First-principles data

HSE06 on r²SCAN geometries run on a-InGaO (In:Ga = 1:2), O atom (bonded to 1 In and 2 Ga; 2.42 Å from the defect) at interstitial H (charge -1; as H on metal; nearest metals Ga at 1.6 Å, In at 2.5 Å, Ga at 2.7 Å, Ga at 2.8 Å and In at 3.5 Å) (remark: such values missed their lab check; a learned potential made the glass; usually not the lowest form at this charge; includes a lasting rearrangement of the glass) finished: C_Q(¹⁷O) = 6.73 MHz
HSE06 on r²SCAN geometries run on amorphous In-Ga-Zn oxide (In:Ga:Zn = 2:1:3), O atom (bonded to 2 In and 1 Zn; 3.83 Å from the defect) at an O vacancy holding one H (charge +1; as H on metal; the missing O was bonded to 3 In; nearest metals In at 2.1 Å, In at 2.2 Å, In at 2.6 Å, Ga at 2.7 Å and Ga at 3.2 Å) (remark: such values missed their lab check; a learned potential made the glass) finished: C_Q(¹⁷O) = 4.89 MHz
r²SCAN with semicore states run on amorphous InGaZnO_x (In/Ga/Zn molar ratio 3/2/1), O atom (bonded to 2 Ga and 1 Zn at 1.82 to 1.99 Å), non-defective cell, melt-quench realization 8 (remark: such values missed their lab check; a learned potential made the glass) finished: C_Q(¹⁷O) = 5.30 MHz
r²SCAN with semicore states run on a-GaZnO (Ga:Zn = 5:1), O atom (bonded to 3 Ga and 1 Zn at 1.88 to 2.07 Å), non-defective cell, melt-quench realization 5 (remark: such values missed their lab check; a learned potential made the glass) finished: C_Q(¹⁷O) = 2.31 MHz
r2SCAN meta-GGA run on a-InGaO (In:Ga = 2:1), O atom (bonded to 2 In and 1 Ga; 2.53 Å from the defect) at interstitial H (charge -1; as H on metal; nearest metals In at 1.8 Å, In at 1.8 Å, Ga at 3.0 Å, Ga at 3.1 Å and In at 3.3 Å) (remark: such values missed their lab check; a learned potential made the glass; usually not the lowest form at this charge) finished: C_Q(¹⁷O) = 5.02 MHz, electric-field-gradient (EFG) asymmetry η = 0.77
LAK on r²SCAN geometries run on amorphous InGaZnO_x (In/Ga/Zn molar ratio 5/1/6), O atom (bonded to 1 In and 3 Zn; 3.18 Å from the defect) at interstitial H (charge -1; as a hydroxyl; nearest metals Zn at 2.5 Å, Zn at 2.6 Å, Ga at 2.7 Å, In at 2.7 Å and In at 2.8 Å) (remark: such values missed their lab check; a learned potential made the glass; it may ionize in a larger cell; metals trap two of the electrons, and in HSE06 such forms are almost never as stable as charge +1; includes a lasting rearrangement of the glass) finished: C_Q(¹⁷O) = -2.79 MHz
r2SCAN meta-GGA run on a-InZnO (In:Zn = 1:3), O atom (bonded to 4 Zn; 2.84 Å from the defect) at an O vacancy holding one H (charge -1; as H on metal; the missing O was bonded to 2 In and 2 Zn; nearest metals Zn at 1.9 Å, In at 1.9 Å, Zn at 2.1 Å, In at 2.4 Å and Zn at 2.7 Å) (remark: such values missed their lab check; a learned potential made the glass; it may ionize in a larger cell; metals trap two of the electrons, and in HSE06 such forms are almost never as stable as charge +1) finished: C_Q(¹⁷O) = 4.22 MHz, electric-field-gradient (EFG) asymmetry η = 0.14
r2SCAN meta-GGA run on amorphous In-Ga-Zn oxide (In:Ga:Zn = 2:1:2), O atom (bonded to 2 In and 1 Ga; 3.83 Å from the defect) at interstitial H (charge +1; as a hydroxyl; nearest metals Ga at 2.4 Å, Zn at 2.4 Å, Ga at 2.9 Å, Zn at 3.0 Å and In at 3.3 Å) (remark: such values missed their lab check; a learned potential made the glass) finished: C_Q(¹⁷O) = 5.83 MHz, electric-field-gradient (EFG) asymmetry η = 0.53
r²SCAN with semicore states run on amorphous In-Ga-Zn oxide (In:Ga:Zn = 3:1:1), O atom (bonded to 2 In and 2 Ga at 1.95 to 2.47 Å), defect-free, quenched sample 6 (remark: such values missed their lab check; a learned potential made the glass) finished: C_Q(¹⁷O) = 1.30 MHz
LAK on r²SCAN geometries run on a-InZnO (In:Zn = 1:1), O atom (bonded to 2 In and 1 Zn; 3.59 Å from the defect) at an O vacancy (charge 0; the missing O was bonded to 1 In and 2 Zn; nearest metals Zn at 1.7 Å, In at 1.8 Å, Zn at 2.3 Å, Zn at 3.4 Å and Zn at 3.5 Å) (remark: such values missed their lab check; a learned potential made the glass; the structure isn't a minimum in HSE06) finished: C_Q(¹⁷O) = 3.32 MHz
HSE06 on r²SCAN geometries run on a-GaZnO (Ga:Zn = 1:2), O atom (of a hydroxyl; neighbours Ga at 1.99 Å (which has 3 O), Zn at 2.01 Å (4 O), Zn at 2.08 Å (4 O); H at 1.033 Å; 1.03 Å from the defect) at interstitial H (charge -1; as a hydroxyl; nearest metals Ga at 2.4 Å, Zn at 2.5 Å, Zn at 2.5 Å, Zn at 2.7 Å and Zn at 2.7 Å) (remark: such values missed their lab check; a learned potential made the glass; metals trap two of the electrons, and in HSE06 such forms are almost never as stable as charge +1; includes a lasting rearrangement of the glass) finished: C_Q(¹⁷O) = 2.83 MHz, electric-field-gradient (EFG) asymmetry η = 0.61
HSE06 on r²SCAN geometries run on amorphous In-Ga-Zn oxide (In:Ga:Zn = 2:3:1), O atom (bonded to 1 In, 1 Ga and 1 Zn; 3.06 Å from the defect) at an O vacancy (charge 0; the missing O was bonded to 2 In, 1 Ga and 1 Zn; nearest metals In at 1.9 Å, Ga at 2.2 Å, Zn at 2.4 Å, In at 2.8 Å and Ga at 3.5 Å) (remark: such values missed their lab check; a learned potential made the glass) finished: C_Q(¹⁷O) = 4.66 MHz
HSE06 on r²SCAN geometries run on amorphous InGaZnO_x (In/Ga/Zn molar ratio 1/1/2), O atom (bonded to 2 In and 1 Ga; to 2 In, 1 Ga and 1 Zn without the defect; 3.36 Å from the defect) at an O vacancy with one H 4.8 Å away (charge -1; as H on metal; the missing O was bonded to 1 In and 2 Zn; the metals nearest to the vacant site are In at 1.4 Å, Zn at 2.0 Å, Zn at 2.5 Å, Zn at 3.1 Å and Zn at 3.3 Å) (remark: such values missed their lab check; a learned potential made the glass; metals trap two of the electrons, and in HSE06 such forms are almost never as stable as charge +1) finished: C_Q(¹⁷O) = 4.42 MHz
LAK on r²SCAN geometries run on a-InGaO (In:Ga = 1:5), O atom (bonded to 1 In and 2 Ga at 1.81 to 2.15 Å), non-defective cell, melt-quench realization 6 (remark: such values missed their lab check; a learned potential made the glass) finished: C_Q(¹⁷O) = 4.00 MHz
r²SCAN with semicore states run on a-InZnO (In:Zn = 5:1), O atom (bonded to 3 In and 1 Zn at 2.06 to 2.23 Å), non-defective cell, melt-quench realization 6 (remark: such values missed their lab check; a learned potential made the glass) finished: C_Q(¹⁷O) = 2.49 MHz
LAK on r²SCAN geometries run on amorphous InGaZnO_x (In/Ga/Zn molar ratio 1/3/6), O atom (bonded to 1 In and 2 Zn at 1.89 to 2.02 Å), non-defective cell, melt-quench realization 7 (remark: such values missed their lab check; a learned potential made the glass) finished: C_Q(¹⁷O) = 4.04 MHz